Crystal & Symmetry & System & Functional & Remark & Result \\
\hline
Zn$_{4}$SeTe$_{3}$ & I$\bar{4}$2m & - & PBE+D3 & doubtful: it includes the strain energy of another functional's geometry & E$_{f}$ -0.48 eV atom⁻¹ \\
WCu$_{2}$S$_{2}$Se$_{2}$ & - & sheet, -0.8% biaxial strain in its plane & PW91 & doubtful & electron affinity χ 4.00 eV \\
In$_{4}$S$_{2}$SeTe & P3m1 & - & PBE+D3(BJ) & - & E$_{f}$ -0.45 eV atom⁻¹ \\
V$_{2}$TiWO$_{8}$ & Pm & +3.6% shear strain between [010] and [001] & r2SCAN & - & net magnetic moment μ 0.28 μB per atom \\
WSiC$_{2}$ & P$\bar{4}$m2 & - & PBE & - & density of states within about 0.2 eV of the Fermi energy 0.689 states/eV per atom; mean Fermi velocity ⟨v$_{F}$⟩ 3.955 10⁵ m/s; direction-averaged Drude plasma frequency 5.591 eV; ab-plane unscreened plasma frequency 5.792 eV; intraband plasma energy for polarisation parallel to the c axis 5.166 eV; mean ρ$_{0}$ × λ over crystal directions 7.683 10⁻¹⁶ Ω m² \\
tausonite (STO) & - & +2.25% uniaxial strain along [111], other dimensions held & optB88-vdW & - & strain energy 6.384 meV/atom; σ (uniaxial, tension positive) 7.388 GPa \\
zirconium mononitride (ZrN) & P6$_{3}$/mmc & +0.8% biaxial strain in the (0001) plane & PBEsol & - & density of states within about 0.2 eV of the Fermi energy 0.259 states/eV per atom; strain energy 2.604 meV/atom; mean biaxial stress (tension positive) 4.691 GPa \\
AuIr$_{2}$Mn & Pmm2 & - & PBEsol & not the ground state & net magnetic moment μ 0.79 μB per atom \\